DFT results

AlInO2 (I4mm), +2% uniaxial strain parallel to [110] / GGA-PBEsol / volume 15.2 A^3/atom
Ba2BrLuO3 (P4/nmm) / GGA-PBEsol / volume 20.1 A^3/atom
BeCd3Te4 (Amm2) / PET-OMat-S (machine-learned potential) / volume 32.6 A^3/atom
La2AgCd3 (P-6m2), at 1.5 GPa / DFT-LDA / volume 23.0 A^3/atom